Simulation summary

## orthorhombic (Pca2_1) Hf0.5Zr0.5O2(001) ferroelectric capacitor with Mo(110) electrodes at zero bias, 8 cation planes thick, ordered alloy, bcc Mo strained to fit the film, abrupt single-domain model, polarization counted from cubic fluorite, with 1 O removed for each outermost cation at its top interface, polarized away from the top interface
PBEsol on r2SCAN+rVV10 geometries results
remark: not checked against measurements
out-of-plane electric field in the film (negative if it opposes the polarization): 1.7 MV/cm

## orthorhombic (Pca2_1) Hf0.5Zr0.5O2(001) ferroelectric capacitor with W(110) electrodes at zero bias, 8 cation planes thick, ordered alloy, bcc W strained to fit the film, abrupt single-domain model, polarization counted from cubic fluorite, with 1/2 O removed and 1/2 F added for each outermost cation at its top interface, polarized away from the top interface
PBEsol on r2SCAN+rVV10 geometries results
remark: not checked against measurements
out-of-plane electric field in the film (negative if it opposes the polarization): 3.7 MV/cm

## metal–ferroelectric–metal stack (P4mm KNbO3 (001) film, IrAl (001) electrodes with Ir termination, short-circuited), film 16 cation planes thick, bottom/top terminal layers NbO2/KO, CsCl-type IrAl electrodes adopting the film's in-plane lattice parameter, abrupt, single-domain, polarization directed toward the upper interface
r2SCAN+rVV10 results
remark: not checked against measurements; the electrode is strained by up to 6.1%; sensitive to the k-mesh; carriers spilled into the film in r2SCAN+rVV10, so barriers and fields reflect a pinned band edge, not the interface
out-of-plane electric field in the film (negative if it opposes the polarization): -1.4 MV/cm

## MFM capacitor at 0 V (ferroelectric: tetragonal P4mm BaTiO3 (001), both electrodes: Pd (001)), 17-cation-plane film with BaO termination, fcc Pd electrodes coherently strained to the film, sharp interfaces, single domain
self-consistent HSE06 on r2SCAN+rVV10 geometries results
remark: not checked against measurements; a hybrid is unreliable in the metal
out-of-plane electric field in the film (negative if it opposes the polarization): -0.9 MV/cm

## shorted parallel-plate capacitor made of (0001)-oriented WZ Ga0.67Sc0.33N and (001)-oriented, nickel-terminated NiAl electrodes, 8 cation layers thick, ordered alloy with zigzag minority-cation chains, CsCl-type NiAl strained to match the film, abrupt interfaces, single domain
r2SCAN+rVV10 results
remark: not checked against measurements
out-of-plane electric field in the film (negative if it opposes the polarization): -2.3 MV/cm

## shorted capacitor of wurtzite Al0.67Sc0.33N (0001) between a molybdenum (110) bottom electrode and a tungsten (110) top electrode, 8 cation planes thick, ordered alloy with zigzag chains of the rarer cation, bcc Mo and bcc W strained to fit the film, abrupt single-domain model, polarized away from the top interface
LDA on r2SCAN+rVV10 geometries results
remark: not checked against measurements
out-of-plane electric field in the film (negative if it opposes the polarization): 2.3 MV/cm

## a shorted capacitor of wurtzite Al0.67Sc0.33N (0001) on Pt(111) and under Zr-ended ZrN(111), 8 cation planes thick, ordered alloy with zigzag chains of the rarer cation, fcc Pt and rock-salt ZrN strained to fit the film, abrupt single-domain model, polarized toward the top interface
RPBE on r2SCAN+rVV10 geometries results
remark: not checked against measurements
out-of-plane electric field in the film (negative if it opposes the polarization): -6.8 MV/cm

## ferroelectric orthorhombic (Pca2_1) ZrO2(111) sandwiched between short-circuited Ag(111) electrodes, 6 cation layers, mismatch taken up by straining the fcc Ag, abrupt interfaces, no domain walls, P = 0 taken at cubic fluorite
TASK on r2SCAN+rVV10 geometries results
remark: not checked against measurements; the electrode is strained by up to 6.2%
out-of-plane electric field in the film (negative if it opposes the polarization): -3.7 MV/cm

## MFM capacitor at 0 V (ferroelectric: tetragonal P4mm PbZr0.5Ti0.5O3 (001), both electrodes: Ni (001)), 16 cation planes thick, ending in (Zr,Ti)O2 below and PbO above, ordered alloy, fcc Ni strained to fit the film, single domain, polarized toward the top interface
RPBE on r2SCAN+rVV10 geometries results
remark: not checked against measurements
out-of-plane electric field in the film (negative if it opposes the polarization): -1.3 MV/cm

## zero-bias junction of FE Hf0.5Zr0.5O2(001) (Pca2_1) with Ti-terminated TiN(111) on both sides, cation-ordered alloy, 8 cation planes thick, rocksalt TiN coherently strained to the film, sharp interfaces, no domain walls, P with respect to cubic fluorite, hydrogen excess of 1/2 per outermost cation at the upper interface, P away from that interface
TASK on r2SCAN+rVV10 geometries results
remark: not checked against measurements; the film became distorted at an interface
out-of-plane electric field in the film (negative if it opposes the polarization): -3.8 MV/cm

## Pt(001) top electrode / P4mm BaTiO3(001) / SrO-terminated SrRuO3(001) bottom electrode stack under short-circuit conditions, slab of 17 cation planes, TiO2-terminated, cubic perovskite SrRuO3 and fcc Pt strained to fit the film, sharp single-domain model, P directed toward the bottom interface after spontaneous reversal of the starting upward P
RPBE on r2SCAN+rVV10 geometries results
remark: not checked against measurements; sensitive to spin; a band edge is near the Fermi level in r2SCAN+rVV10, so carriers may spill into the film
out-of-plane electric field in the film (negative if it opposes the polarization): -0.7 MV/cm

## a shorted capacitor of wurtzite Al0.67Sc0.33N (0001) between Mo(110) electrodes, 8 cation planes thick, ordered alloy with zigzag chains of the rarer cation, bcc Mo strained to fit the film, single domain, with 1/3 O added for each outermost cation at its top interface, polarized toward the top interface
r2SCAN+rVV10 results
remark: not checked against measurements; an interface reacted
out-of-plane electric field in the film (negative if it opposes the polarization): 1.6 MV/cm

## orthorhombic (Pca2_1) Hf0.5Zr0.5O2(001) ferroelectric capacitor with Au(111) electrodes at zero bias, monodomain ordered-alloy ferroelectric 8 cation layers thick, fcc Au constrained to its in-plane lattice, abrupt interfaces, polarization with respect to Fm-3m fluorite
r2SCAN+rVV10 results
remark: not checked against measurements; an electrode reconstructed
out-of-plane electric field in the film (negative if it opposes the polarization): 0.7 MV/cm

## slab of hexagonal wurtzite AlN(0001) in contact on both sides with the (0001) surface of short-circuited ruthenium electrodes, 8 cation planes thick, hcp Ru strained to fit the film, abrupt single-domain model, with 1 N added for each outermost cation at its top interface, polarized away from the top interface
LDA on r2SCAN+rVV10 geometries results
remark: not checked against measurements
out-of-plane electric field in the film (negative if it opposes the polarization): -0.4 MV/cm

## a shorted capacitor of polar (Pca21) Hf0.5Zr0.5O2 (111) between Pt(111) electrodes, 6 cation planes thick, ordered alloy, fcc Pt strained to fit the film, abrupt single-domain model, polarization counted from cubic fluorite, with 1/2 H added for each outermost cation at its top interface, polarized away from the top interface
LDA on r2SCAN+rVV10 geometries results
remark: not checked against measurements
out-of-plane electric field in the film (negative if it opposes the polarization): 1.6 MV/cm

## shorted parallel-plate capacitor made of (0001)-oriented WZ Al0.67Sc0.33N and (111)-oriented, titanium-terminated TiN electrodes, 8 cation layers, zigzag-chain ordered alloy, rock-salt TiN lattice-matched to the film, abrupt monodomain, interfacial electrode metal plane at the top interface substituted by Mo, polarization directed toward the top interface
LDA on r2SCAN+rVV10 geometries results
remark: not checked against measurements; the electrode is strained by up to 5.6%
out-of-plane electric field in the film (negative if it opposes the polarization): 5.0 MV/cm

## MFM capacitor at 0 V (ferroelectric: tetragonal P4mm PbTiO3 (001), both electrodes: Fe (001)), ferroelectric thickness 17 cation layers, PbO terminal planes, bcc iron contacts strained to match the film, ideally abrupt interfaces, one domain
r2SCAN+rVV10 results
remark: not checked against measurements; carriers spilled into the film in r2SCAN+rVV10, so barriers and fields reflect a pinned band edge, not the interface
out-of-plane electric field in the film (negative if it opposes the polarization): -1.9 MV/cm

## zero-bias junction of FE ZrO2(001) (Pca2_1) with Ti-terminated TiB2(0001) on both sides, monodomain ferroelectric 8 cation layers thick, AlB2-phase TiB2 strained to be commensurate with it, sharp interfaces, zero of polarization at cubic fluorite
r2SCAN+rVV10 results
remark: not checked against measurements; the film became distorted at an interface
out-of-plane electric field in the film (negative if it opposes the polarization): -2.1 MV/cm

## orthorhombic (Pca2_1) ZrO2(111) ferroelectric capacitor with Ru(0001) electrodes at zero bias, 6 cation planes thick, hcp Ru strained to fit the film, abrupt single-domain model, polarization counted from cubic fluorite, with 1/2 N added for each outermost cation at its top interface, polarized toward the top interface
r2SCAN+rVV10 results
remark: not checked against measurements
out-of-plane electric field in the film (negative if it opposes the polarization): 2.3 MV/cm

## orthorhombic (Pca2_1) ZrO2(001) ferroelectric capacitor with Hf(0001) electrodes at zero bias, abrupt-interface single-domain slab with 8 cation planes, film lattice imposed in plane on hcp Hf, zero of polarization at cubic fluorite
TASK on r2SCAN+rVV10 geometries results
remark: not checked against measurements
out-of-plane electric field in the film (negative if it opposes the polarization): -0.7 MV/cm

## zero-bias junction of FE Hf0.5Zr0.5O2(001) (Pca2_1) with O-terminated IrO2(100) on both sides, 8 cation planes thick, ordered alloy, rutile IrO2 strained to fit the film, abrupt single-domain model, polarization counted from cubic fluorite, with 1 O removed for each outermost cation at its top interface, polarized away from the top interface
r2SCAN+rVV10 results
remark: not checked against measurements; an electrode reconstructed
out-of-plane electric field in the film (negative if it opposes the polarization): -5.0 MV/cm

## shorted capacitor of polar (Pca21) ZrO2 (001) on Ti-ended TiN(111) and under Mo(110), 8 cation planes thick, rock-salt TiN and bcc Mo strained to fit the film, abrupt single-domain model, polarization counted from cubic fluorite, polarized away from the top interface
RPBE on r2SCAN+rVV10 geometries results
remark: not checked against measurements; a band edge is near the Fermi level in r2SCAN+rVV10, so carriers may spill into the film
out-of-plane electric field in the film (negative if it opposes the polarization): -5.5 MV/cm

## a shorted capacitor of polar (Pca21) HfO2 (001) between Ti-ended TiN(111) electrodes, 8 cation planes thick, rock-salt TiN strained to fit the film, abrupt single-domain model, polarization counted from cubic fluorite, with 1 O added for each outermost cation at its top interface, polarized toward the top interface
LDA on r2SCAN+rVV10 geometries results
remark: not checked against measurements
out-of-plane electric field in the film (negative if it opposes the polarization): -1.0 MV/cm

## orthorhombic (Pca2_1) Hf0.5Zr0.5O2(111) ferroelectric capacitor with Ru(0001) electrodes at zero bias, 6 cation planes thick, ordered alloy, hcp Ru strained to fit the film, abrupt single-domain model, polarization counted from cubic fluorite, with Zn in place of all the outermost cations and 1 O removed for each outermost cation at its top interface, polarized toward the top interface
PBEsol on r2SCAN+rVV10 geometries results
remark: not checked against measurements
out-of-plane electric field in the film (negative if it opposes the polarization): 4.9 MV/cm

## a shorted capacitor of wurtzite Al0.67Sc0.33N (0001) between W(110) electrodes, 8 cation planes thick, ordered alloy with zigzag chains of the rarer cation, bcc W strained to fit the film, abrupt single-domain model, with 1 N added for each outermost cation at its top interface, polarized away from the top interface
r2SCAN+rVV10 results
remark: not checked against measurements; an electrode reconstructed
out-of-plane electric field in the film (negative if it opposes the polarization): -6.2 MV/cm

## a shorted capacitor of polar (Pca21) HfO2 (001) between Ti-ended TiC(111) electrodes, 8 cation planes thick, rock-salt TiC strained to fit the film, abrupt single-domain model, polarization counted from cubic fluorite
RPBE on r2SCAN+rVV10 geometries results
remark: not checked against measurements; the film became distorted at an interface
out-of-plane electric field in the film (negative if it opposes the polarization): -2.9 MV/cm

## shorted parallel-plate capacitor made of (0001)-oriented WZ Al0.86B0.14N and (111)-oriented, silicon-terminated NiSi2 electrodes, 8 cation planes, zigzag-chain ordering, coherently strained CaF2-structure NiSi2, abrupt single-domain
RPBE on r2SCAN+rVV10 geometries results
remark: not checked against measurements; the electrode is strained by up to 5.8%; an electrode reconstructed
out-of-plane electric field in the film (negative if it opposes the polarization): 3.8 MV/cm